Calculated properties

an N vacancy with added O near the interface of SiO2 on Si3N4, 1.1 Å into the amorphous SiO2 from interface 1 by TASK (remark: one site in one model; the same calculation in HSE06 missed its lab check) -> transition level above valence band of amorphous Si3N4 (+1/0) 2.06 eV, transition level above valence band of amorphous Si3N4 (0/-1) 2.46 eV